When chromium on the germanium site (CrGe) in thortveitite-type In$_{2}$Ge$_{2}$O$_{7}$ (site fraction 1/8) is calculated with PBEsol+U, the net spin moment of the cell is 1.999 μB and the largest spin moment on one atom is 1.988 μB.

We ran DFT (LDA) on BaBF$_{5}$ in Amm2 and found that its calculated band gap is 6.81 eV.

We ran DFT-PBEsol on Y$_{6}$C$_{2}$NTe$_{3}$ in C2/m and found that its elastic Debye temperature is 372.1 K.

When tungsten on the hafnium site (WHf) (site 3 of 4) in Nb$_{3}$TaHf$_{4}$N$_{8}$ in Pm (site fraction 1/8) is calculated with DFT-HSE06, the density of states within about 0.4 eV of the Fermi level is 0.180 states/eV per atom.